crystal	system	functional	remark	formation energy from the H-passivated site (charge 0) [eV]	formation energy from the H-passivated site (charge -1) [eV]
near-interface N-Si2 dangling bond in the Si$_3$N$_4$/Si(111) system	3.1 Å into the amorphous Si3N4 from interface 2, Fermi level at the VBM of Si, against H2 molecules	HISS	one site in one model; not checked against measurements	2.35	1.87